DFT results

amorphous SiO2 with 4.1 OH per nm², reaction O-H* + SiMe2(NMe2)2 → O-SiMe2(NMe2)* + HNMe2 (SiMe2(NMe2)2 = bis(dimethylamino)dimethylsilane), 1.45 nm² cell; r2SCAN+rVV10 (remark: one patch of a glass that a learned potential made; the slab has a lower form); atoms-in-molecules (AIM) charge of the reacting O atom at the transition state: -1.61 e; atoms-in-molecules (AIM) charge of the reacting H atom at the transition state: 0.45 e; atoms-in-molecules (AIM) charge of the reacting Si atom at the transition state: 3.04 e; atoms-in-molecules (AIM) charge of the reacting N atom at the transition state: -1.29 e